Computed values

With MS0, we obtain for Pd4V3Ta (space group Pmm2, no. 25) an energy of formation of -0.31 eV per atom.
Calculations on CdRh6Ir (space group P4/mmm, no. 123) with HSE06 hybrid DFT yield an energy of formation of -0.02 eV per atom.
Calculations on Fe2CuInS4 (space group I-42m, no. 121) with OFR2 (remark: doubtful: it includes the strain energy of another functional's geometry) yield an energy of formation of -0.47 eV per atom.
With r2SCAN meta-GGA, we obtain for Co8Ir (space group I4/mmm, no. 139) (remark: doubtful: it includes the strain energy of another functional's geometry) an energy of formation of 0.00 eV per atom.
With DFT-LDA, we obtain for Sn2AlCo2 (space group P-3m1, no. 164) an energy of formation of -0.30 eV per atom.
With DFT-LDA, we obtain for InAu3Mg4 (space group P4/mmm, no. 123) (remark: doubtful: it includes the strain energy of another functional's geometry) an energy of formation of -0.49 eV per atom.
With r2SCAN meta-GGA, we obtain for Ga2CuAg2 (space group I4mm, no. 107) an energy of formation of 0.04 eV per atom.
Calculations on InCd2CuS4 (space group Cm, no. 8) with MACE-MPA-0 (machine-learned potential) yield an energy of formation of -0.54 eV per atom.
With DFT (PBEsol), we obtain for TiPtGeSi (space group P4mm, no. 99) an energy of formation of -0.52 eV per atom.
With PET-OMat-S (machine-learned potential), we obtain for Pt7Cr (space group Fm-3m, no. 225) an energy of formation of -0.12 eV per atom.
With DFT-LDA, we obtain for cesium hexafluoroiodate(V) (CsIF6) (space group R-3m, no. 166) an energy of formation of -2.19 eV per atom.
With r2SCAN meta-GGA, we obtain for Sc2TiO3 (space group P-3m1) an energy of formation of -2.94 eV per atom.